When the gas-phase ion-pair formation e⁻ + Mg(NHMe)(NEtMe) → Mg(NEtMe)⁻ + NHMe⁺ (rearranged) + e⁻ is calculated with ωB97M-V//ωB97X-D3(BJ) (remark: not checked against measurements), the 0 K thermochemical limit for the reaction is 8.03 eV. When the gas-phase ion-pair formation e⁻ + In(iPr)2 → In(iPr)⁺ + iPr⁻ + e⁻ is calculated with CCSD(T)//ωB97X-D3(BJ) (remark: not checked against measurements), the 0 K thermochemical limit for the reaction is 7.71 eV. We ran r2SCAN-D4//ωB97X-D3(BJ) on the gas-phase ion-pair formation e⁻ + IrCp(NCMe) → Ir(NCMe)⁺ + Cp⁻ + e⁻ (NCMe: acetonitrile) (remark: not checked against measurements) and found that its 0 K thermochemical limit for the reaction is 10.14 eV. We ran B2GP-PLYP-D3(BJ)//ωB97X-D3(BJ) on the gas-phase dissociative ionization e⁻ + MgCp(CF3) → Mg(CF3) + Cp⁺ + 2 e⁻ (remark: not checked against measurements) and found that its 0 K thermochemical limit for the reaction is 11.83 eV. When the gas-phase dissociative electron attachment e⁻ + BBr3(NHMe2) → BBr2(NHMe2) + Br⁻ is calculated with ωB97M-V//ωB97X-D3(BJ) (remark: not checked against measurements), the 0 K thermochemical limit for the reaction is 0.94 eV. When the gas-phase dissociative ionization e⁻ + ZrF3(NMe2) → ZrF2(NMe2) + F⁺ + 2 e⁻ is calculated with CCSD(T)//ωB97X-D3(BJ) (remark: not checked against measurements), the 0 K thermochemical limit for the reaction is 24.00 eV. When the gas-phase dissociative ionization e⁻ + Si(CH2SiMe3)F3 → SiF3 + CH2SiMe3⁺ (rearranged) + 2 e⁻ is calculated with CCSD(T)//ωB97X-D3(BJ) (remark: not checked against measurements), the 0 K thermochemical limit for the reaction is 10.95 eV. When the gas-phase dissociative ionization e⁻ + LaEt2(OH) → LaEt(OH) + C2H5⁺ + 2 e⁻ is calculated with ωB97M-V//ωB97X-D3(BJ) (remark: not checked against measurements), the 0 K thermochemical limit for the reaction is 10.62 eV. When the gas-phase dissociative ionization e⁻ + La(NEtMe)2(OH) → La(NEtMe)(OH) + NEtMe⁺ (rearranged) + 2 e⁻ is calculated with ωB97M-V//ωB97X-D3(BJ) (remark: not checked against measurements), the 0 K thermochemical limit for the reaction is 8.63 eV. When electron ionization of gaseous Ni(CO)3(NH3) with neutral loss of Ni(CO)3 to leave NH3⁺ and 2 free electrons is calculated with CCSD(T)//ωB97X-D3(BJ) (remark: not checked against measurements; some of this molecule's thresholds have a large triples correction), the 0 K thermochemical limit for the reaction is 10.95 eV. We ran PBE0-D3(BJ)//ωB97X-D3(BJ) on the gas-phase dissociative ionization e⁻ + RuH(hfac)(CO)2 → RuH(hfac)(CO) + CO⁺ + 2 e⁻ (hfac: hexafluoroacetylacetonato) (remark: not checked against measurements) and found that its 0 K thermochemical limit for the reaction is 16.46 eV. When the gas-phase dissociative ionization e⁻ + Mn(OH)(hfac) → Mn(hfac) + OH⁺ + 2 e⁻ (hfac: hexafluoroacetylacetonato) is calculated with B2GP-PLYP-D3(BJ)//ωB97X-D3(BJ) (remark: not checked against measurements), the 0 K thermochemical limit for the reaction is 17.23 eV. We ran PBE0-D3(BJ)//ωB97X-D3(BJ) on the gas-phase dissociative ionization e⁻ + P(OH)(OiPr)2 → P(OiPr)2 + OH⁺ + 2 e⁻ (remark: not checked against measurements) and found that its 0 K thermochemical limit for the reaction is 17.25 eV. When the gas-phase dissociative ionization e⁻ + ScPhCl2 → ScCl2 + Ph⁺ + 2 e⁻ is calculated with r2SCAN-D4//ωB97X-D3(BJ) (remark: not checked against measurements), the 0 K thermochemical limit for the reaction is 11.62 eV. We ran ωB97M-V//ωB97X-D3(BJ) on the gas-phase dissociative electron attachment e⁻ + BMe2(SiMe3) → BMe(SiMe3)⁻ + CH3 (remark: not checked against measurements) and found that its 0 K thermochemical limit for the reaction is 3.93 eV. We ran B2GP-PLYP-D3(BJ)//ωB97X-D3(BJ) on the gas-phase dissociative ionization e⁻ + RuH(iPr-amd)(CO)2 → RuH(CO)2 + iPr-amd⁺ (rearranged) + 2 e⁻ (iPr-amd: N,N'-diisopropylacetamidinato) (remark: not checked against measurements) and found that its 0 K thermochemical limit for the reaction is 10.08 eV. We ran CCSD(T)//ωB97X-D3(BJ) on the gas-phase dissociative ionization e⁻ + SiMe3(nBu) → SiMe3 + nBu⁺ (rearranged) + 2 e⁻ (remark: not checked against measurements) and found that its 0 K thermochemical limit for the reaction is 10.97 eV. We ran ωB97M-V//ωB97X-D3(BJ) on the gas-phase dissociative ionization e⁻ + SeMe(NHtBu) → SeMe + NHtBu⁺ (rearranged) + 2 e⁻ (remark: not checked against measurements) and found that its 0 K thermochemical limit for the reaction is 7.17 eV. We ran ωB97M-V//ωB97X-D3(BJ) on the gas-phase ion-pair formation e⁻ + Co(NMe2)2 → Co(NMe2)⁻ + NMe2⁺ (rearranged) + e⁻ (remark: not checked against measurements) and found that its 0 K thermochemical limit for the reaction is 7.71 eV. When the gas-phase dissociative ionization e⁻ + SbH2(OSiMe3) → SbH2⁺ + OSiMe3 + 2 e⁻ is calculated with ωB97M-V//ωB97X-D3(BJ) (remark: not checked against measurements), the 0 K thermochemical limit for the reaction is 12.01 eV. When gas-phase dissociative attachment (e + Cr(CO)5(OH2) → CO + Cr(CO)4(OH2)⁻) is calculated with r2SCAN-D4//ωB97X-D3(BJ) (remark: not checked against measurements), the 0 K thermochemical limit for the reaction is 0.10 eV. When the gas-phase dissociative ionization e⁻ + Hf(NMe2) → Hf + NMe2⁺ (rearranged) + 2 e⁻ is calculated with B2GP-PLYP-D3(BJ)//ωB97X-D3(BJ) (remark: not checked against measurements; an atom's spin-orbit lowering may be too small), the 0 K thermochemical limit for the reaction is 9.77 eV. When the gas-phase ion-pair formation e⁻ + Y(allyl)3 → Y(allyl)2⁺ + allyl⁻ + e⁻ is calculated with r2SCAN-D4//ωB97X-D3(BJ) (remark: not checked against measurements), the 0 K thermochemical limit for the reaction is 7.71 eV. When the gas-phase dissociative electron attachment e⁻ + TeH(OtBu) → Te(OtBu)⁻ + H is calculated with PBE0-D3(BJ)//ωB97X-D3(BJ) (remark: not checked against measurements), the 0 K thermochemical limit for the reaction is 0.75 eV.